DFT results

r2SCAN + dilute-defect thermodynamics run on Al3Nb [I4/mmm], 0.2 at.% excess Nb, D022 structure (remark: this method missed its lab check on diffusion in compounds; uses lower magnetic states in which it wasn't relaxed) finished: effective activation energy for diffusion in the basal plane via the Nb antisite-vacancy pair at 300 °C (formation + migration) = 2.70 eV